Computed values

| Formula | Symmetry | Theory | Result |
|---|---|---|---|
| Cs2CaMgSb2 | P-4m2, tetragonal | r²SCAN0 | calculated bandgap 2.62 eV |
| Ba4H4At3Cl | I4mm, tetragonal | r2SCAN meta-GGA | volume 30.0 Å3/atom |